Computed values

## tetragonal CeSeBr (P4/nmm)
SevenNet-l3i5 (machine-learned potential) results
bulk modulus K: 54 GPa

## rhombohedral ordered Al0.5Ga0.5N (R3m), superlattice with a 2 + 2 repeat
PET-MAD-S 1.6 (machine-learned potential) results
bulk modulus K: 194 GPa

## La2PdPtGa2N2 (P21/m), 2 + 2 superlattice
PET-OMat-S (machine-learned potential) results
bulk modulus K: 113 GPa

## rhombohedral cadmium scandium nitride (Cd2ScN) (R-3m)
PET-MAD-S 1.6 (machine-learned potential) results
bulk modulus K: 83 GPa